{"compound": "AgTlTeO3", "space_group": "Iba2", "system": "+3.38% shear strain between [100] and [010]", "method": "rev-vdW-DF2", "mean nearest-neighbor separation [angstrom]": 2.087, "smallest first-neighbour distance of tellurium [angstrom]": 1.906, "maximum distance from Te to its first-shell neighbors [angstrom]": 1.916}
{"compound": "Zr₁₀Al₃Sb₃", "space_group": "P6̄2m, #189", "method": "SevenNet-0 (machine-learned potential)", "cell volume per atom [Å³/atom]": 22.0}